{"compound": "La3GaSi", "space_group": "#11", "system": "(010) facet, 4.9 Å film", "method": "HSE06", "calculated bandgap energy [eV]": 0.00}
{"compound": "Rb2YScS4", "system": "(11-20) slab, about 8 Å thick", "method": "PBEsol", "calculated bandgap energy [eV]": 2.14}
{"compound": "NiCu4", "system": "(110) slab, about 8 Å thick ({210} on the underlying cubic axes), with Co for the outermost Cu", "method": "HSE06", "calculated bandgap energy [eV]": 0.00}
{"compound": "Ag4Zn5", "system": "(100) slab, about 8 Å thick ({110} on the underlying cubic axes)", "method": "optPBE-vdW", "calculated bandgap energy [eV]": 0.00}
{"compound": "Zr2Nb", "system": "(100) film, about 8 Å thick, with Mo for the outermost Nb", "method": "HSE06", "calculated bandgap energy [eV]": 0.00}
{"compound": "NaMn3O6", "space_group": "#12", "system": "(010) facet, 16.9 Å film", "method": "PBEsol", "calculated bandgap energy [eV]": 0.00}
{"compound": "HfSn2S2Te2Se2", "space_group": "#8", "method": "HSE06+D3(BJ)", "calculated bandgap energy [eV]": 0.00}
{"compound": "MoPd2", "space_group": "#63", "system": "(100) facet, 8.2 Å film", "method": "r2SCAN+SOC", "calculated bandgap energy [eV]": 0.00}
{"compound": "NiAl2B2", "space_group": "#127", "method": "HSE06", "calculated bandgap energy [eV]": 0.00}
{"compound": "Sr4Al2Ge2AsP", "space_group": "#6", "method": "HSE06", "calculated bandgap energy [eV]": 0.66}
{"compound": "TiWN2", "space_group": "#156", "system": "(11-20) facet, 6.1 Å film", "method": "optB88-vdW", "calculated bandgap energy [eV]": 0.00}
{"compound": "Ca2ScSbO6", "space_group": "#14", "system": "(010) facet, 8.5 Å film", "method": "LDA", "calculated bandgap energy [eV]": 2.37}
{"compound": "Co2AgCu", "space_group": "R-3m", "system": "(11-20) surface, 7.7 Å film", "method": "HSE06", "calculated bandgap energy [eV]": 0.00}
{"compound": "CoNi4", "space_group": "#87", "system": "(001) facet, 5.2 Å film", "method": "HSE06", "calculated bandgap energy [eV]": 0.00}
{"compound": "LaOH", "space_group": "F-43m", "system": "(110) surface, 6.0 Å film", "method": "HSE06", "calculated bandgap energy [eV]": 3.97}
{"compound": "Ag3ZnIn8", "system": "(111) slab, about 11 Å thick, with Ga for the outermost In", "method": "r2SCAN", "calculated bandgap energy [eV]": 0.00}
{"compound": "GaVO4", "space_group": "C2/m", "system": "(001) surface, 18.6 Å film", "method": "HSE06", "calculated bandgap energy [eV]": 3.72}
{"compound": "Zr2TiIr2In3", "space_group": "#38", "method": "HSE06", "calculated bandgap energy [eV]": 0.00}
{"compound": "Hf3Ni2Zn9", "space_group": "Immm", "method": "mBEEF", "calculated bandgap energy [eV]": 0.00}
{"compound": "BaGaSnSb3", "space_group": "#11", "method": "HSE06", "calculated bandgap energy [eV]": 0.00}
{"compound": "YScAl2O6", "space_group": "#31", "method": "rMS-RPBEl", "calculated bandgap energy [eV]": 5.29}
{"compound": "RuPtNi2Al2", "space_group": "P4mm", "system": "(110) surface, 7.9 Å film", "method": "r2SCAN", "calculated bandgap energy [eV]": 0.00}
{"compound": "TaNbMoS5Se", "space_group": "#1", "method": "HSE06+D3(BJ)", "calculated bandgap energy [eV]": 0.00}
{"compound": "Ba2TiSnO6", "space_group": "#123", "method": "DD-r2SCANH", "calculated bandgap energy [eV]": 4.68}